Simulation summary

At the DFT-LDA level, triclinic ordered Ta0.5Nb0.5MoAs4 (P1, no. 1) shows an E_form of -0.40 eV/atom.